Within HSE06 hybrid DFT, Y2GeS (space group I-42d) is found to have an effective mass of electrons of 1.48 m_0.
Within r2SCAN meta-GGA, TlCdRhI6 (space group P312) (remark: without LO-TO splitting) is found to have an ω_max(Γ) of 194 cm^-1.